| formula | symmetry | system | functional | remark | γ$_{surf}$ [J/m²] |
|---|---|---|---|---|---|
| YZnSn$_2$ | #129 | (1 0 0)-oriented surface, 6.5 Å thin film | optB88-vdW | doubtful: it includes the strain energy of another functional's geometry | 1.11 |
| TiWN | I41md | (110) surface, 4.5 Å film | PET-MAD-S 1.6 (machine-learned potential) | - | 3.17 |
| Cu$_2$Al | #63 | (0 0 1)-oriented surface, 10.6 Å thin film | EAM (force field) | - | 1.19 |
| Ni2Cu13 | P-1 | (010) surface, 10.7 Å film | PBEsol | - | 2.04 |
| Ru$_5$Rh | #155 | (10$\bar{1}$0)-oriented surface, 8.1 Å thin film | vdW-DF-C09 | doubtful: it includes the strain energy of another functional's geometry | 4.04 |
| WAs | I41md | (110) surface, 3.5 Å film | r²SCAN | - | 1.41 |
| Pd4Au3 | Immm | (010) surface, 3.9 Å film | HSE06 | doubtful: it includes the strain energy of another functional's geometry | 1.35 |
| Hf2IrSi2 | Immm | (100) surface, 5.6 Å film | LDA | doubtful: it includes the strain energy of another functional's geometry | 2.89 |
| HfZrN2O | I4mm | (100) surface, 8.0 Å film | r²SCAN+SOC | doubtful: it includes the strain energy of another functional's geometry | 1.18 |
| Ir$_2$PdSn$_4$ | #166 | (10$\bar{1}$1)-oriented surface, 7.2 Å thin film | SevenNet-l3i5 (machine-learned potential) | - | 0.62 |
| Sc$_3$PdAg$_2$ | #123 | (1 1 0)-oriented surface, 9.4 Å thin film | HISS | doubtful: it includes the strain energy of another functional's geometry | 1.25 |
| HfIr$_2$In | #139 | (1 0 0)-oriented surface, 4.3 Å thin film | r²SCAN | - | 2.03 |